{"compound": "oxygen-vacancy–nitrogen complex near the interface of an amorphous Al2O3 film on amorphous InGaZnO4", "system": "1.2 Å from interface 1 on the amorphous Al2O3 side", "method": "DFT (r2SCAN)", "remark": "one site in one model; one charge is only metastable; the glass itself may hold the carrier; the passivant doesn't stay bonded at the defect; includes a wider rearrangement of the stack; an unsure charge correction; the same calculation in HSE06 missed its lab check", "(+5/+3) charge transition level above the VBM of amorphous InGaZnO4 [eV]": 0.30}
{"compound": "N_O defect near the interface between amorphous SiO2 and the amorphous InGaZnO4 beneath it", "system": "mixed Ga/In/Zn coordination (1/1/2), 3.0 Å inside a-InGaZnO4 from interface 1", "method": "TASK", "remark": "one site in one model; a metastable level in HSE06; the glass itself may hold the carrier; includes a wider rearrangement of the stack; not converged with the cell's size; its depth differs with its charge; the same calculation in HSE06 missed its lab check", "(+2/+1) charge transition level above the VBM of amorphous InGaZnO4 [eV]": 0.44}